r2SCAN+rVV10 gives Na₂CuZr₂S₅ [R3m] a formation energy of -1.46 eV per atom.
r²SCAN gives Tm₅AuN₃ [P4/mmm] a formation energy of -1.56 eV per atom.